DFT results

Formula & Space group & Functional & Result \\
\hline
SmBi2O4Cl & P4/mmm & r2SCAN & electrons per atom (filled shells, O 2p) 5.0; band centre from the valence band top (filled shells, O 2p) -2.10 eV; electrons per atom (filled shells, Cl 3p) 5.6; band centre from the valence band top (filled shells, Cl 3p) -1.82 eV \\
LuAP (LuAlO3) & - & r2SCAN & electrons per atom (filled shells, Lu 5d) 1.2; band centre from the valence band top (filled shells, Lu 5d) -2.76 eV; electrons per atom (filled shells, Lu 4f) 14; band centre from the valence band top (filled shells, Lu 4f) -1.57 eV; electrons per atom (filled shells, Al 3p) 0.7; band centre from the valence band top (filled shells, Al 3p) -3.79 eV \\
hexagonal La5Ge3 & No. 193 & r2SCAN & electrons per atom (filled shells, Ge 4p) 3.0; band centre from the Fermi level (filled shells, Ge 4p) -1.65 eV \\
triclinic Rb2W2O3(O2)4·3H2O & No. 2 & r2SCAN & electrons per atom (filled shells, H 1s) 0.3; band centre from the valence band top (filled shells, H 1s) -7.63 eV \\
RaGaAlO4 & P321 & r2SCAN & electrons per atom (filled shells, Ga 4s) 0.5; band centre from the valence band top (filled shells, Ga 4s) -5.23 eV; electrons per atom (filled shells, Ga 4p) 0.9; band centre from the valence band top (filled shells, Ga 4p) -2.99 eV; electrons per atom (filled shells, Al 3p) 0.7; band centre from the valence band top (filled shells, Al 3p) -2.75 eV \\
triclinic Sm2As4O9 & No. 2 & r2SCAN & electrons per atom (filled shells, Sm 5d) 1.1; band centre from the valence band top (filled shells, Sm 5d) -3.45 eV; electrons per atom (filled shells, As 4s) 1.3; band centre from the valence band top (filled shells, As 4s) -6.92 eV; electrons per atom (filled shells, As 4p) 1.8; band centre from the valence band top (filled shells, As 4p) -3.80 eV \\
monoclinic CaPd3P2 & No. 12 & r2SCAN & electrons per atom (filled shells, Pd 4d) 9.3; band centre from the Fermi level (filled shells, Pd 4d) -3.59 eV; electrons per atom (filled shells, P 3p) 3.8; band centre from the Fermi level (filled shells, P 3p) -4.43 eV \\
monoclinic Pb3TeSe2 & No. 15 & r²SCAN+rVV10 & electrons per atom (filled shells, Pb 6s) 1.9; band centre from the valence band top (filled shells, Pb 6s) -7.60 eV; electrons per atom (filled shells, Pb 6p) 1.7; electrons per atom (filled shells, Te 5s) 1.8; band centre from the valence band top (filled shells, Te 5s) -10.83 eV; electrons per atom (filled shells, Te 5p) 4.4 \\
ScRh2P2 & I4/mmm & r2SCAN & electrons per atom (filled shells, Sc 3d) 1.9; band centre from the Fermi level (filled shells, Sc 3d) -2.83 eV; electrons per atom (filled shells, Rh 4d) 8.4; band centre from the Fermi level (filled shells, Rh 4d) -3.79 eV; electrons per atom (filled shells, P 3p) 3.5; band centre from the Fermi level (filled shells, P 3p) -5.95 eV \\
monoclinic La6CN3F2 & No. 12 & r2SCAN & electrons per atom (filled shells, La 5d) 1.7; band centre from the Fermi level (filled shells, La 5d) -2.32 eV; electrons per atom (filled shells, La 4f) 0.2; band centre from the Fermi level (filled shells, La 4f) -2.27 eV; electrons per atom (filled shells, C 2p) 3.1; band centre from the Fermi level (filled shells, C 2p) -1.52 eV \\
rhombohedral BaCa2Ag2In2 & No. 166 & r2SCAN & electrons per atom (filled shells, Ba 5p) 6.0; band centre from the Fermi level (filled shells, Ba 5p) -13.91 eV; electrons per atom (filled shells, Ag 4d) 9.8; band centre from the Fermi level (filled shells, Ag 4d) -4.72 eV; electrons per atom (filled shells, In 5s) 1.6; band centre from the Fermi level (filled shells, In 5s) -5.30 eV \\
triclinic Rb4H4Te2O10·10H2O & No. 2 & r2SCAN & electrons per atom (filled shells, Rb 4p) 6.0; band centre from the valence band top (filled shells, Rb 4p) -8.24 eV; electrons per atom (filled shells, H 1s) 0.4; band centre from the valence band top (filled shells, H 1s) -6.12 eV; electrons per atom (filled shells, Te 5s) 0.7; band centre from the valence band top (filled shells, Te 5s) -9.28 eV \\
triclinic LaVON2 & No. 1 & r2SCAN & electrons per atom (filled shells, O 2p) 4.8; band centre from the valence band top (filled shells, O 2p) -3.23 eV; electrons per atom (filled shells, N 2p) 3.9; band centre from the valence band top (filled shells, N 2p) -2.60 eV \\
CaSc4S6 & Cmcm & r2SCAN & electrons per atom (filled shells, Sc 3d) 1.8; electrons per atom (filled shells, S 3p) 4.9; band centre from the Fermi level (filled shells, S 3p) -4.57 eV \\
rhombohedral Ag3Al4 & No. 160 & r2SCAN & electrons per atom (filled shells, Ag 4d) 9.8; band centre from the Fermi level (filled shells, Ag 4d) -5.52 eV; electrons per atom (filled shells, Al 3p) 2.2; band centre from the Fermi level (filled shells, Al 3p) -4.31 eV \\
monoclinic Ti8Ge2Sb & No. 12 & r2SCAN & electrons per atom (filled shells, Ti 3d) 3.0; band centre from the Fermi level (filled shells, Ti 3d) -1.44 eV; electrons per atom (filled shells, Ge 4s) 1.4; band centre from the Fermi level (filled shells, Ge 4s) -9.34 eV; electrons per atom (filled shells, Ge 4p) 3.3; band centre from the Fermi level (filled shells, Ge 4p) -3.27 eV \\